DFT results

Compound, Symmetry, Functional, Calculated VBM–CBM gap [eV]
PtRh, P4/nmm, HSE12, 0.00